Calculations on thermal atomic layer deposition of CoSi<sub>2</sub> on the Co/Si-terminated CoSi<sub>2</sub>(110) surface with cyclopentadienylcobalt dicarbonyl followed by SiHCl<sub>3</sub> and then H<sub>2</sub> (doses: 10 Pa for 2 s then 100 Pa for 10 s then 100 Pa for 10 s, with 5 s purges) with a mean-field microkinetic model on optB88-vdW//rev-vdW-DF2 (worse than guessing on published processes) (remark: this model missed its lab check; the precursor already loosens a ligand as it lands; the model has no sink for the precursor's carbon, so any that stays limits growth; no growth of CoSi2; that may be false, as this functional puts deposition too far uphill) yield a net Co growth per cycle (100 °C) of 0.038 atoms/nm² and a net Si growth per cycle (100 °C) of 0.037 atoms/nm².